4H-SiC (P63mc), Be on Si's site next to Mg on Si's site, in its lowest form at each charge | HSEsol (remark: not checked against measurements) | lowest principal value of the elastic dipole (positive if it expands the crystal) (charge 0) -2.8 eV | middle principal value of the elastic dipole (positive if it expands the crystal) (charge 0) 11.3 eV | highest principal value of the elastic dipole (positive if it expands the crystal) (charge 0) 13.9 eV
alpha-aluminum oxide (#167), Zr_{Al}-Ga_{Al} complex, ground-state configuration in each charge state | r2SCAN (remark: not checked against measurements) | lowest principal value of the elastic dipole (positive if it expands the crystal) (charge -1, Fermi level at the valence band top) 22.7 eV | middle principal value of the elastic dipole (positive if it expands the crystal) (charge -1, Fermi level at the valence band top) 41.9 eV | highest principal value of the elastic dipole (positive if it expands the crystal) (charge -1, Fermi level at the valence band top) 41.9 eV
bixbyite yttria, Ge_{Y}-Al_{Y} complex, ground-state configuration in each charge state | DD-r2SCAN (remark: not checked against measurements) | lowest principal value of the elastic dipole (positive if it expands the crystal) (charge +1, Fermi level at the valence band top) -30.5 eV | middle principal value of the elastic dipole (positive if it expands the crystal) (charge +1, Fermi level at the valence band top) -25.1 eV | highest principal value of the elastic dipole (positive if it expands the crystal) (charge +1, Fermi level at the valence band top) -14.7 eV
baddeleyite-type hafnia, Sr_{Hf}-C_{O} complex, ground-state configuration in each charge state | DD-r2SCAN (remark: the supercell may bias an open shell's anisotropy; not checked against measurements) | lowest principal value of the elastic dipole (positive if it expands the crystal) (charge -1, Fermi level at the valence band top) 13.4 eV | middle principal value of the elastic dipole (positive if it expands the crystal) (charge -1, Fermi level at the valence band top) 24.8 eV | highest principal value of the elastic dipole (positive if it expands the crystal) (charge -1, Fermi level at the valence band top) 33.4 eV
rutile stannic oxide, point defect N_{i}, ground-state configuration along the migration path | PBEsol (remark: not checked against measurements) | lowest principal value of the elastic dipole (positive if it expands the crystal) (charge +3, Fermi level at the valence band top) 6.9 eV | middle principal value of the elastic dipole (positive if it expands the crystal) (charge +3, Fermi level at the valence band top) 14.3 eV | highest principal value of the elastic dipole (positive if it expands the crystal) (charge +3, Fermi level at the valence band top) 17.3 eV
β-silicon nitride, Ge_{Si}-C_{Si} complex, ground-state configuration in each charge state | r2SCAN (remark: not checked against measurements) | lowest principal value of the elastic dipole (positive if it expands the crystal) (charge 0) -11.8 eV | middle principal value of the elastic dipole (positive if it expands the crystal) (charge 0) -11.5 eV | highest principal value of the elastic dipole (positive if it expands the crystal) (charge 0) -9.6 eV
tetragonal HfSiO4 (hafnium orthosilicate) (#141), point defect Fe_{Hf}, ground-state configuration in each charge state | DD-r2SCAN (remark: the supercell may bias an open shell's anisotropy; not checked against measurements) | lowest principal value of the elastic dipole (positive if it expands the crystal) (charge -2, Fermi level at the valence band top) 5.4 eV | middle principal value of the elastic dipole (positive if it expands the crystal) (charge -2, Fermi level at the valence band top) 5.4 eV | highest principal value of the elastic dipole (positive if it expands the crystal) (charge -2, Fermi level at the valence band top) 10.2 eV
cubic C (carbon) (#227), Sn_{C}-B_{C} complex, ground-state configuration in each charge state | DD-r2SCAN | lowest principal value of the elastic dipole (positive if it expands the crystal) (charge 0) 42.4 eV | middle principal value of the elastic dipole (positive if it expands the crystal) (charge 0) 55.9 eV | highest principal value of the elastic dipole (positive if it expands the crystal) (charge 0) 55.9 eV
zinc-blende gallium(III) arsenide, Ga_{As}-C_{As} complex, ground-state configuration in each charge state | DD-r2SCAN (remark: the spin is unsure) | lowest principal value of the elastic dipole (positive if it expands the crystal) (charge 0) -12.7 eV | middle principal value of the elastic dipole (positive if it expands the crystal) (charge 0) -10.2 eV | highest principal value of the elastic dipole (positive if it expands the crystal) (charge 0) -2.6 eV
cubic ZnTe (zinc telluride) (#216), H_{i}-P_{Te} complex, ground-state configuration in each charge state | DD-r2SCAN (remark: the pair may not be bound; not checked against measurements) | lowest principal value of the elastic dipole (positive if it expands the crystal) (charge -2, Fermi level at the valence band top) -5.1 eV | middle principal value of the elastic dipole (positive if it expands the crystal) (charge -2, Fermi level at the valence band top) -3.9 eV | highest principal value of the elastic dipole (positive if it expands the crystal) (charge -2, Fermi level at the valence band top) -3.1 eV
diamond cubic silicon, Co_{i}-C_{Si} complex, ground-state configuration in each charge state | r2SCAN (remark: the pair may not be bound) | lowest principal value of the elastic dipole (positive if it expands the crystal) (charge +1, Fermi level at the valence band top) -13.3 eV | middle principal value of the elastic dipole (positive if it expands the crystal) (charge +1, Fermi level at the valence band top) -12.9 eV | highest principal value of the elastic dipole (positive if it expands the crystal) (charge +1, Fermi level at the valence band top) -11.5 eV
wurtzite gallium(III) nitride (#186), Sn_{Ga}-Mg_{Ga} complex, ground-state configuration in each charge state | r2SCAN (remark: not checked against measurements) | lowest principal value of the elastic dipole (positive if it expands the crystal) (charge 0) 9.6 eV | middle principal value of the elastic dipole (positive if it expands the crystal) (charge 0) 12.1 eV | highest principal value of the elastic dipole (positive if it expands the crystal) (charge 0) 12.2 eV